Pd2MnSn [Fm-3m]; DFT (r2SCAN); density 9.84 g/cm³; energy above competing phases -5 meV/atom; cohesive energy 4.20 eV/atom; states at Fermi level 0.38 per eV per atom
Li3Mn3O8 [C2/c]; DFT (r2SCAN); formation energy -2.05 eV/atom
tetragonal ZrO2; DFT (r2SCAN); density 6.03 g/cm³; energy above competing phases 27 meV/atom; cohesive energy 7.51 eV/atom; vs lab value: density 6.1 g/cm³ (tetragonal, high-temperature form); ZrO2 (phase not stated): cohesive energy 7.573 eV per atom (heats of formation)
In3Al2F9 [P63/m]; hybrid DFT (HSE06); theoretical band gap 4.79 eV
RbF [P63/mmc]; DFT (r2SCAN); theoretical band gap 6.32 eV; vs lab value: RbF (phase not stated): band gap 10.3 eV (single crystal, direct)
CsSiF5 [R3m]; hybrid DFT (HSE06); theoretical band gap 7.89 eV
Y5W4Mo2O26 [P-1]; r2SCAN+U (remark: the magnetic order is undecided); largest atomic moment 0.72 μB
MgHf7O6N6 [Pa-3]; DFT (r2SCAN); formation energy -2.72 eV/atom